Calculated properties

With LAK, we obtain for HfTi3O8 (space group C222, #21) (remark: doubtful: it includes the strain energy of another functional's geometry) a mixing enthalpy with respect to I41/amd TiO2 and I41/amd HfO2 of 13.63 meV atom⁻¹.